Calculated properties

Task: estimate the transition-state theory on HSE06-D3(BJ)//r²SCAN+rVV10 result for the reaction O-H* + HfCp(NMe2)3 → O-Hf(C5H5)(NMe2)2* + HNMe2 (HfCp(NMe2)3 = (cyclopentadienyl)tris(dimethylamido)hafnium) at a full inhibitor layer of trimethoxy(phenyl)silane (bound by SiPh(OMe)3 + H* → SiC8H11O2* + CH4O; 2.5 per nm²) on amorphous HfO2 with 6.7 OH per nm² (1.19 nm² cell, gas at 10 Pa) (remark: not checked against measurements; a structure isn't fully relaxed; from a constrained structure, not a true saddle; one patch of a glass that a learned potential made; the final products' energy is unknown; with estimated vibrations).
Answer: log10 of the net rate per site in s⁻¹, ignoring competing reactions (150 °C) -70.3, log10 of the net rate per site in s⁻¹, ignoring competing reactions (250 °C) -58.3 and log10 of the net rate per site in s⁻¹, ignoring competing reactions (350 °C) -50.1